We ran DFT-LDA on CuAgSiSe3 (P2_1) (remark: doubtful: it includes the strain energy of another functional's geometry) and found that its ΔH_f is -0.20 eV per atom.
We ran HSE06 hybrid DFT on In5Ga2N7 (I-4m2) and found that its ΔH_f is -0.06 eV per atom.
We ran MACE-MPA-0 (machine-learned potential) on SrBi2Sc2O7 (R32) and found that its ΔH_f is -2.47 eV per atom.
When TaNb2V2Mo (Cmmm) is calculated with HSE06 hybrid DFT, the ΔH_f is 0.03 eV per atom.
We ran RPA@r2SCAN on Hf3CP2 (Immm) and found that its ΔH_f is -1.12 eV per atom.
We ran DFT (PBEsol) on CdZn3Te2Se2 (Amm2) and found that its ΔH_f is -0.49 eV per atom.
When Nb2O3 (C2/c) is calculated with DFT (PBEsol), the ΔH_f is -2.41 eV per atom.
When CaAuAs (I41md) is calculated with PET-OMAD-S (machine-learned potential), the ΔH_f is -0.82 eV per atom.